Computed values

hexagonal Zr6RuSi2 in P-62m, no. 189, (11-20) surface plane / r²SCAN / E_surf 1.78 J/m^2
rhombohedral sodium tantalate in R-3c, no. 167, (01-18) surface plane / r²SCAN / E_surf 1.22 J/m^2
orthorhombic Sn7GeO16 in Immm, no. 71, (100) surface plane / r²SCAN / E_surf 1.24 J/m^2
orthorhombic HgGaAlGeAs4 in P222, no. 16, (101) surface plane / r²SCAN / E_surf 0.60 J/m^2
SrAu4Zn in P-6m2, (10-10) surface / r²SCAN / E_surf 0.78 J/m^2
monoclinic Cu2MgIn2S5 in Cm, no. 8, (312) surface plane / r²SCAN / E_surf 0.56 J/m^2
Ti5MoGa2H2 in P4/mmm, (201) surface / r²SCAN / E_surf 1.85 J/m^2
orthorhombic Sn2SeS in Pmc21, no. 26, (001) surface plane / r²SCAN / E_surf 0.13 J/m^2
monoclinic CdAlSiAs3 in Cc, no. 9, (11-1) surface plane / r²SCAN (remark: may be polar) / E_surf 0.77 J/m^2
SiBCP in P3m1, (20-21) surface / r²SCAN (remark: may be polar) / E_surf 2.58 J/m^2
tetragonal Ba3SrSc2Ta2O12 in P42/mcm, no. 132, (210) surface plane / r²SCAN / E_surf 1.37 J/m^2
tetragonal Sc2RhIr in P4/mmm, no. 123, (111) surface plane / PBEsol / E_surf 1.96 J/m^2
tetragonal BeB2CN4 in I-42m, no. 121, (110) surface plane / r²SCAN / E_surf 2.33 J/m^2
orthorhombic NaSrI2Br in Pnma, no. 62, (001) surface plane / r²SCAN / E_surf 0.22 J/m^2
triclinic MgNi3O7 in P-1, no. 2, (1-32) surface plane, non-spin-polarized / r²SCAN / E_surf 1.31 J/m^2
tetragonal Mo2TcSi in P42/mmc, no. 131, (001) surface plane / r²SCAN / E_surf 2.50 J/m^2